| Compound | Space group | System | Method | Remark | Result |
|---|---|---|---|---|---|
| L21 Mn₂TiAl | - | - | r²SCAN | - | bulk modulus B0 101 GPa |
| NiIrF6 | R-3 | 193Ir Mössbauer spectrum | r²SCAN | - | ΔEQ(Ir) 6.55 mm/s; Vzz at the Ir nucleus 42.5 ×10²¹ V/m²; asymmetry parameter η of the Ir EFG tensor 0.00 |
| V₅Ru₂Rh | I4/mmm | - | r2SCAN + SOC | - | anisotropy constant K -0.054 MJ/m³; magneto-crystalline anisotropy energy E_MCA -0.0072 meV per magnetic atom |
| IrP₃O₉ | P-1 | free holes | HSE06 + SOC | The holes are so heavy that they may hop rather than move in bands, which the calculation assumes | (S²σ/τ)_max at room temperature 6.3 ×10¹⁰ W/(m K² s); (S²σ/τ)_max at T = 600 K 5.3 ×10¹⁰ W/(m K² s); (S²σ/τ)_max at T = 900 K 4.3 ×10¹⁰ W/(m K² s) |
| Cs₆Cl₅ | C2/m | - | r2SCAN+rVV10 | - | mh* normal to the bc plane 2.1 m0; mh* along c 3.6 m0; hole effective mass along the b axis 4.4 m0 |
| Sc₅ZrC₄ | C2/m | - | r²SCAN | - | calculated E_gap 0.0 eV |
| PbZrO3 | Pbam | interstitial O | r2SCAN with HSE06 band edges | From another starting structure this defect rearranged the whole cell, so a lower form exists, its energies are upper limits, and its levels may be wrong | zero-phonon energy for electron capture at a centre of charge +2 2.70 eV |
| zirconium phosphate tungstate | Pbcn | W_{Zr} defect, in the growth that favours it most | r2SCAN with HSE06 band edges | - | E_form at the VBM (q = +2) -4.58 eV; E_form at the VBM (q = +1) -1.80 eV; E_form at the VBM (q = 0) 1.88 eV; E_form at the VBM (q = -1) 6.37 eV; E_form at the VBM (q = -2) 11.72 eV |